Formula, Theory, Remark, Thermodynamic threshold energy at 0 K [eV]
loss of Br⁻ from IrOBr2 on gas-phase electron attachment to leave neutral IrOBr, ωB97M-V//ωB97X-D3(BJ), not checked against measurements, -0.72